[DFT-PBEsol] BaCo3Cu2 [P6/mmm]: transverse elastic wave velocity in the polycrystal = 2.310 km s⁻¹, θ_D from the mean sound velocity = 312.8 K
[DFT-PBEsol] ilmenite-type CaSnO3: single-crystal elastic constant C33 = 173.4 GPa, single-crystal elastic constant C44 = 57.00 GPa, ν (Hill average) = 0.309, v_L (polycrystal) = 6.375 km s⁻¹, transverse elastic wave velocity in the polycrystal = 3.351 km s⁻¹, θ_D from the mean sound velocity = 470.0 K [experiment: CaSnO3 (orthorhombic, Pnma): longitudinal speed of sound = 6.97 km/s (polycrystal), transverse speed of sound = 4.02 km/s (polycrystal)]
[DFT-PBEsol] ScCoC2 [Amm2]: mass per unit volume = 5.193 g cm⁻³, average nearest-neighbour interatomic distance = 1.771 Å, a-axis lattice constant = 3.205 Å, cell length b = 4.429 Å, c-axis length = 5.763 Å, ⟨d⟩ from the Co site to its 4 NNs = 1.902 Å
[MS-PBEl] Ag6GeSO8 [I41/amd]: enthalpy of formation = -0.66 eV/atom
[RS-DDH] Si2H2Cl4 [P21/c]: calculated lowest direct bandgap = 7.440 eV
[MACE-MPA-0 (machine-learned potential)] Ta2W6NbCo [Amm2] (remark: without LO-TO splitting): ω_max(Γ) = 212 cm⁻¹
[EAM (force field)] Ti5CuAl4 [P4/mmm]: V/N = 16.8 Å³ per atom
[DFT-PBEsol] TaGeSb [P4/nmm]: V/N = 18.7 Å³ per atom
[DFT-PBEsol] SrTiH4 [R-3m], at 4 GPa: V/N = 9.9 Å³ per atom
[rev-vdW-DF2] Sn4S2OSe3Te2 [Pm]: DOS near E_F (about ±0.4 eV) = 0.307 states/eV per atom
[DFT-PBEsol] NiSbSn [R-3m]: V/N = 20.5 Å³ per atom
[DFT-PBEsol] RhCu7 [Fm-3m]: K_0 = 179 GPa
[DFT-PBEsol] MgCd2Zn3S6 [P3m1], P3m1 order with 29% unlike pairs: calculated band-gap energy = 1.36 eV
[MACE-MPA-0 (machine-learned potential)] Ca2IrBiO6 [R-3]: K_0 = 108 GPa
[HSE06+D3(BJ)] C8H9NSe [P-1], +1.5% biaxial strain in the (001) plane: calculated lowest direct bandgap = 2.932 eV
[r2SCAN+rVV10] Ta2WMoCo8 [P3m1]: magnetic moment per atom = 1.15 Bohr magnetons per atom